First-principles data

Crystal, Space group, Theory, Result
Co4FeMn3P4, "Pm, #6", GGA-PBEsol, ρ_calc 7.478 g/cm3; nearest-neighbor distance averaged over all atoms 2.211 Å; cell parameter a 5.738 Å; b 3.425 Å; c 6.557 Å; conventional unit cell angle β 90.04 °
AlGaN7Sc4Y, "Cm, #8", GGA-PBEsol, ρ_calc 4.948 g/cm3; nearest-neighbor distance averaged over all atoms 2.128 Å; cell parameter a 10.51 Å; b 3.176 Å; c 9.360 Å; conventional unit cell angle β 95.12 °
NbSe8TaTiV, "P-1, #2", GGA-PBEsol, ρ_calc 6.786 g/cm3; nearest-neighbor distance averaged over all atoms 2.505 Å; cell parameter a 6.401 Å; b 6.572 Å; c 6.574 Å; average distance from Nb to its 6 nearest neighbors 2.559 Å
Nb2O8ScY, "P2, #3", r²SCAN, ρ_calc 5.151 g/cm3; nearest-neighbor distance averaged over all atoms 1.953 Å; cell parameter a 4.999 Å; b 5.597 Å; c 5.168 Å; conventional unit cell angle β 93.62 °
ordered Ga0.5Al0.5As0.5P0.5, "Pm, #6", GGA-PBEsol, ρ_calc 3.911 g/cm3; nearest-neighbor distance averaged over all atoms 2.392 Å; cell parameter a 5.558 Å; b 3.933 Å; c 7.870 Å; conventional unit cell angle β 90.01 °
ordered Si0.125Ge0.875, "P-43m, #215", GGA-PBE, ρ_calc 4.757 g/cm3; nearest-neighbor distance averaged over all atoms 2.461 Å; cell parameter a 5.721 Å; average distance from Si to its 4 nearest neighbors 2.445 Å; average distance from Ge to its 4 nearest neighbors 2.482 Å
AlGeRu2, "P4/mmm, #123", GGA-PBE, ρ_calc 9.203 g/cm3; nearest-neighbor distance averaged over all atoms 2.605 Å; average distance from Ge to its 8 nearest neighbors 2.605 Å; average distance from Al to its 8 nearest neighbors 2.605 Å
Si3C5, P3m1, GGA-PBE, ρ_calc 3.164 g/cm3; nearest-neighbor distance averaged over all atoms 1.773 Å; cell parameter a 2.985 Å; c 9.817 Å; average distance from C to its 4 nearest neighbors 1.816 Å; average distance from Si to its 4 nearest neighbors 1.861 Å